DFT results

Q: What does HSE06 on r2SCAN geometries give for an O atom (bonded to 1 Ga and 2 Zn; 3.45 Å from the defect) at an O vacancy (charge 0; the missing O was bonded to 2 Ga and 1 Zn; nearest metals Ga at 1.5 Å, Ga at 1.6 Å, Zn at 2.4 Å, Zn at 3.1 Å and Ga at 3.2 Å) in non-crystalline Ga-Zn oxide of metal composition Ga:Zn = 2:1 (remark: such values missed their lab check; a learned potential made the glass)?
A: The quadrupole coupling C_Q of ¹⁷O is 4.49 MHz.

Q: What does HSE06 on r2SCAN geometries give for an O atom (bonded to 3 In and 1 Ga; 2.93 Å from the defect) at an O vacancy (charge 0; the missing O was bonded to 1 In and 2 Ga; nearest metals In at 1.7 Å, Ga at 1.8 Å, Ga at 2.6 Å, Ga at 3.1 Å and In at 3.8 Å) in amorphous 3:2:1 indium-gallium-zinc oxide (remark: such values missed their lab check; a learned potential made the glass; the sign means little, as η is near 1)?
A: The quadrupole coupling C_Q of ¹⁷O is 2.06 MHz.